{"formula": "adsorbed Ta6 cluster on an α-cristobalite SiO2(101) slab with areal densities of 2.4 nm⁻² for OSi(CH3)3 and 2.4 nm⁻² for OH", "case": "lowest in energy among the heaped or upright isomers", "xc": "r2SCAN+rVV10", "remark": "may include a change of the surface itself; an atom lies within the surface", "shortest Ta-Ta internuclear distance in the cluster [Å]": 2.54, "closest contact with a surface O atom [Å]": 2.11, "net atomic charge summed over the cluster, Bader method [e]": 1.43, "net spin magnetization of the cluster by Hirshfeld partitioning [μ_B]": 0.1, "cluster/support interaction energy with the isolated cluster kept at its adsorbed geometry (positive for attraction) [eV]": 2.68}